First-principles data

Crystal & System & Theory & Remark & Bulk energy difference ΔE, parent phase minus monoclinic (P21/c) phase [meV per cation] \\
\hline
free-standing (001) slab of polar orthorhombic (Pca21) ZrO2 with 2 cation layers & polar direction c, O → 2 F exchanges at a density of 2 per 27 Å² per surface, face signs follow the as-cut polarization & r²SCAN on r²SCAN+rVV10 geometries & not checked against measurements & 50.0 \\
free-standing (111) slab of polar orthorhombic (Pca21) Hf0.5Zr0.5O2 with 2 cation layers & P ∥ c, alternating Hf/Zr planes, 4 H2O(ads)/45 Å² on each face & r²SCAN+rVV10 & not checked against measurements & 38.7 \\
free-standing (100) slab of tetragonal (P42/nmc) HfO2 with 8 cation layers & indexed to lattice parameters 3.6, 3.6 and 5.2 Å, peroxo groups on both faces, from 1 added O per 37 Å² cell on each & LDA on r²SCAN+rVV10 geometries & not checked against measurements & 114.6 \\